The Be_{Ga} defect in wurtzite GaN (charge 0, spin 1/2, about C3v symmetry) was studied in DD-PBE0 on HSE06 geometries, where its net spin magnetization summed over all Be sites equals 0.01 electrons, its net spin magnetization summed over all Ga sites equals -0.01 electrons and its net spin magnetization summed over all N sites equals 1.00 electrons.

Within PBEsol on HSE06 geometries, Ge_{C}-Be_{C} in diamond (C) (charge -1, spin 1/2, about C3v symmetry) is found to have a net spin magnetization summed over all Be sites of 0.20 electrons, a net spin magnetization summed over all C sites of 0.56 electrons and a net spin magnetization summed over all Ge sites of 0.24 electrons.

Li_{Ga}-Be_{Ga} in beta-Ga2O3 in C2/m (charge -2, spin 1/2, on the Ga site with 4 O at a mean 1.84 Å and the Ga site with 6 O at a mean 2.00 Å, about C1 symmetry) was studied in HSE06, where its net spin magnetization summed over all Be sites equals -0.01 electrons, its net spin magnetization summed over all Ga sites equals -0.01 electrons, its net spin magnetization summed over all Li sites equals 0.00 electrons and its net spin magnetization summed over all O sites equals 1.02 electrons.